Computed values

Within r²SCAN, the (1 0 0) facet of Ta₂ZrC in Cmmm is found to have an E_ad of F using r²SCAN of -2.748 eV.